Calculations on ZnSiTe3 [Pcca] with r²SCAN+rVV10 yield a formation energy of -0.21 eV/atom.

Calculations on Eu4PdPt3 [Pmm2] with r2SCAN yield a formation energy of -0.96 eV/atom.

With r2SCAN, we obtain for triclinic Li4VO4F [P-1] a formation energy of -2.67 eV/atom.

With r²SCAN+rVV10, we obtain for zinc(II) selenide a formation energy of -0.83 eV/atom. In the lab, ZnSe (F-43m) shows a formation enthalpy of -0.8245 eV/atom (298 K).

With r2SCAN, we obtain for orthorhombic scandium vanadium nickel boride (ScVNiB6) [Pmma] a formation energy of -0.66 eV/atom.

With r2SCAN, we obtain for rhombohedral thallium chromium oxide (TlCrO3) [R3c] a formation energy of -1.58 eV/atom.

Calculations on monoclinic AgGa2S3I [Cm] with r²SCAN+rVV10 yield a formation energy of -0.64 eV/atom.

Calculations on LiScZrO4 [Pca21] with r2SCAN yield a formation energy of -3.38 eV/atom.